{"formula": "(-111) facet of HfF4", "case": "ligand transfer F* + Hacac → acac* + HF, which hands acac to a top Hf atom (originally bonded to 6 F), 1.78 nm² slab cell", "xc": "transition-state theory on HSE06-D3(BJ)//r²SCAN+rVV10", "remark": "r2SCAN+rVV10 missed its lab check on barriers", "log10 of the rate constant of crossing the barrier in s⁻¹ (from the adsorbed state, 150 °C)": 2.2, "log10 of the rate constant of crossing the barrier in s⁻¹ (from the adsorbed state, 250 °C)": 4.2, "log10 of the rate constant of crossing the barrier in s⁻¹ (from the adsorbed state, 350 °C)": 5.5}
{"formula": "SiO2(101) surface (α-cristobalite) bearing 4.9 OH/nm² as single silanols", "case": "reaction O-Mn(iPr-amd)* + H2O → O-Mn(OH)* + HiPr-amd (co-reactant's ligand exchange; following O-H* + Mn(iPr-amd)2 → O-Mn(iPr-amd)* + HiPr-amd; the grafted Mn is bonded to one O and one OH of the surface; iPr-amd = N,N'-diisopropylacetamidinato), in-plane supercell area 1.63 nm²", "xc": "transition-state theory on ωB97M-V//r²SCAN+rVV10", "remark": "r2SCAN+rVV10 missed its lab check on barriers; a higher saddle may lie on the way; a lower path may exist; the products lie above the transition state; the saddle may be that of another motion", "log10 of the rate constant of crossing the barrier in s⁻¹ (from the adsorbed state, 400 °C)": 10.6}
{"formula": "non-crystalline InGaZnO4 with 6.9 surface OH per nm²", "case": "reaction O-MoF5* + H2O → O-MoF4(OH)* + HF (co-reactant's ligand exchange; following O-H* + MoF6 → O-MoF5* + HF; the grafted Mo is bonded to one O and one OH of the surface), in-plane supercell area 1.16 nm²", "xc": "transition-state theory on HSE06-D3(BJ)//r²SCAN+rVV10", "remark": "r2SCAN+rVV10 missed its lab check on barriers; a higher saddle may lie on the way; one patch of a glass that a learned potential made; the products lie above the transition state; the saddle may be that of another motion", "log10 of the rate constant of crossing the barrier in s⁻¹ (from the adsorbed state, 100 °C)": 7.4, "log10 of the rate constant of crossing the barrier in s⁻¹ (from the adsorbed state, 200 °C)": 8.7, "log10 of the rate constant of crossing the barrier in s⁻¹ (from the adsorbed state, 300 °C)": 9.6, "log10 of the rate constant of crossing the barrier in s⁻¹ (from the adsorbed state, 400 °C)": 10.2}
{"formula": "(2×1)-reconstructed Si0.5Ge0.5(100) surface with each dimer atom terminated by one hydrogen atom", "case": "etch step (*Ge)(*Si)Si(OH)2 + H2O(g) + H2O(g) → (*Si)Si(OH)3 + *GeH + H2O(g) (H2O breaking the Si-Ge back bond, with a second H2O as the proton's relay; once the site has reacted with 1 H2O), reactive Si, pre-reaction bond lengths O 1.64, O 1.65, Si 2.36, Ge 2.40 Å, 2.40 Å bond broken, 1.22 nm² supercell", "xc": "transition-state theory on r²SCAN+rVV10", "remark": "this method missed its lab check on barriers; one random arrangement of the alloy", "log10 of the rate constant of crossing the barrier in s⁻¹ (from the adsorbed state, 25 °C)": -7.9, "log10 of the rate constant of crossing the barrier in s⁻¹ (from the adsorbed state, 250 °C)": 0.4, "log10 of the rate constant of crossing the barrier in s⁻¹ (from the adsorbed state, 600 °C)": 4.7}
{"formula": "hydroxyl-terminated α-Al2O3(0001), 15.3 bridging OH per nm²", "case": "reaction O-H* + Ga2Cl6 → O-Ga2Cl5* + HCl (first ligand exchange), in-plane supercell area 1.37 nm²", "xc": "transition-state theory on ωB97M-V//r²SCAN+rVV10", "remark": "r2SCAN+rVV10 missed its lab check on barriers; a barrierless path may exist; a higher saddle may lie on the way; the products lie above the transition state", "log10 of the rate constant of crossing the barrier in s⁻¹ (from the adsorbed state, 100 °C)": -2.4, "log10 of the rate constant of crossing the barrier in s⁻¹ (from the adsorbed state, 200 °C)": 1.0, "log10 of the rate constant of crossing the barrier in s⁻¹ (from the adsorbed state, 300 °C)": 3.1, "log10 of the rate constant of crossing the barrier in s⁻¹ (from the adsorbed state, 400 °C)": 4.6}
{"formula": "β-Si3N4(0001) with OH and NH coverages of 6.0 and 6.0 nm⁻²", "case": "etch step (*N)2(*NH)Si(OH) + H2O(g) + H2O(g) → (*N)(*NH)Si(OH)2 + *NH + H2O(g) (H2O breaking the Si-N back bond (to *N), with a second H2O as the proton's relay), A_cell = 1.50 nm²", "xc": "transition-state theory on RPBE//r²SCAN+rVV10", "remark": "r2SCAN+rVV10 missed its lab check on barriers; the surface is metastable, as it has a lower form", "log10 of the rate constant of crossing the barrier in s⁻¹ (from the adsorbed state, 25 °C)": -27.1, "log10 of the rate constant of crossing the barrier in s⁻¹ (from the adsorbed state, 250 °C)": -10.6, "log10 of the rate constant of crossing the barrier in s⁻¹ (from the adsorbed state, 600 °C)": -1.9}
{"formula": "clean Ge(111)-2×2 with adatoms", "case": "reaction Ga(CH3)3(g) → Ga(CH3)2* + CH3* (dissociative adsorption; Ga(CH3)2 goes to the Ge rest atom and CH3 to the Ge adatom) at an adatom and the nearest rest atom (bare Ge and bare Ge), 1.66 nm² cell", "xc": "transition-state theory on rev-vdW-DF2//r²SCAN+rVV10", "remark": "r2SCAN+rVV10 missed its lab check on barriers", "log10 of the rate constant of crossing the barrier in s⁻¹ (from the adsorbed state, 300 °C)": 9.3, "log10 of the rate constant of crossing the barrier in s⁻¹ (from the adsorbed state, 400 °C)": 9.8, "log10 of the rate constant of crossing the barrier in s⁻¹ (from the adsorbed state, 500 °C)": 10.2}
{"formula": "Si(100)-(2×1), with one H on each dimer atom", "case": "reaction Si-H* + P(NMe2)3 → Si-P(NMe2)2* + HNMe2 (ligand exchange on a hydrogen-ended surface), 1.18 nm² cell", "xc": "transition-state theory on r²SCAN+rVV10", "remark": "not checked against measurements", "log10 of the rate constant of crossing the barrier in s⁻¹ (from the adsorbed state, 100 °C)": -3.5, "log10 of the rate constant of crossing the barrier in s⁻¹ (from the adsorbed state, 200 °C)": 0.0, "log10 of the rate constant of crossing the barrier in s⁻¹ (from the adsorbed state, 300 °C)": 2.3, "log10 of the rate constant of crossing the barrier in s⁻¹ (from the adsorbed state, 400 °C)": 3.9}
{"formula": "otherwise H-covered Ge(110)", "case": "reaction I* + H* → HI(g) (recombinative desorption) at two bonded surface atoms (Ge-I and Sn-H), 1.36 nm² cell", "xc": "transition-state theory on rev-vdW-DF2//r²SCAN+rVV10", "remark": "r2SCAN+rVV10 missed its lab check on barriers; the products lie above the transition state", "log10 of the rate constant of crossing the barrier in s⁻¹ (300 °C)": 2.1, "log10 of the rate constant of crossing the barrier in s⁻¹ (400 °C)": 3.7, "log10 of the rate constant of crossing the barrier in s⁻¹ (500 °C)": 4.9}
{"formula": "H-passivated InN(000-1)", "case": "reaction GaH(g) + H* → GaH2* (insertion in a surface bond) at a surface N atom, H-covered to 0.75 monolayer, 1.30 nm² periodic surface cell", "xc": "transition-state theory on r²SCAN+rVV10", "remark": "not checked against measurements", "log10 of the rate constant of crossing the barrier in s⁻¹ (from the adsorbed state, 400 °C)": 4.5, "log10 of the rate constant of crossing the barrier in s⁻¹ (from the adsorbed state, 550 °C)": 6.0, "log10 of the rate constant of crossing the barrier in s⁻¹ (from the adsorbed state, 700 °C)": 7.1}